Computed values

When a HfZrCN(100) slab [I-4m2, tetragonal] (t_film = 11.5 Å) is calculated with r2SCAN, the surface energy γ is 1.65 J/m2.
We ran HSE06 on a C_{O} center (site 1 of 4) in LaTaO4 [Cmc2_1, orthorhombic] (dopant: C, 6.25%) and found that its lattice parameter a is 4.010 Å, its unit cell dimension b is 14.79 Å, its cell length c is 5.613 Å, its average of the 2 shortest interatomic distances from the doping site is 2.130 Å and its relative variation of the volume per atom is 1.326 %.
When a L21 TaNi2Ga(110) slab (t_film = 6.3 Å) is calculated with PBEsol, the DOS near EF (about ±0.2 eV) is 0.893 states/eV per atom.
We ran PBEsol+SOC on Mn3Ir [Pm-3m, cubic] (remark: doubtful) and found that its net magnetization is 0.28 μ_B/atom.